Calculated properties

formula; symmetry; system; theory; remark; orientationally averaged effective hole mass (harmonic average) [m0]
SrBi2HfS6; R3; -; PBEsol; -; 0.595
ordered PbSnS1.5Te0.5; Amm2; -; rVV10; doubtful: the gap is so narrow that the bands may be inverted; 0.127
LaCuHf2N4; Cmcm; -; r²SCAN+SOC; -; 0.614
ScTeI; Pmmn; two-dimensional crystal, 3L; r²SCAN+D3(BJ); -; 0.258